Simulation summary

Task: estimate the DFT (r2SCAN) result for Ir3 Rh1 Y2 (space group R$\bar{3}$m).
Answer: energy of formation -0.85 eV/atom

Q: What does r2SCAN+rVV10 give for C14H17N3O4S (space group P-1)?
A: The electron mass (along b) is 5.4 m_e.

Q: What does DFT (r2SCAN) give for Ge1 Pd2 Y1 (space group Pnma)?
A: The mean Bader basin volume (Y) is 15.1 Å³, the mean Bader basin volume (Pd) is 20.5 Å³ and the mean Bader basin volume (Ge) is 16.7 Å³.

Task: estimate the DFT (r2SCAN) result for Ga1 Si1 Zr4 (space group P4/mcc).
Answer: mean Bader charge (Zr) 0.80 e, mean Bader charge (Ga) -1.50 e and mean Bader charge (Si) -1.70 e